First-principles data

crystal & system & theory & remark & energy above the average of the two neighbouring charge states (positive values indicate a form that is never stable) [eV] \\
\hline
InGaZnO4 (amorphous) & O vacancy (charge +1; the missing O was bonded to 1 In and 3 Zn; nearest metals Zn at 1.9 Å, Zn at 2.1 Å, In at 2.1 Å, Zn at 2.5 Å and Ga at 3.3 Å) & HSE06 & not checked against measurements; a learned potential made the glass; it may ionize in a larger cell & 0.29 \\